First-principles data

Task: estimate the DD-PBE0 on HSE06 geometries result for a nearest-neighbor Fe_i–H_i pair in diamond cubic Si (charge +2, spin 3/2, about Cs symmetry, nucleus: Si with 4 Si at 2.35 to 2.39 Å and 1 Fe at 2.81 Å, 2.81 Å from the atom with the most spin) (remark: the isotropic part lacks core polarization).
Answer: isotropic ²⁹Si hyperfine coupling a -4.39 MHz and axial ²⁹Si hyperfine coupling b (A∥ = a + 2b) 0.73 MHz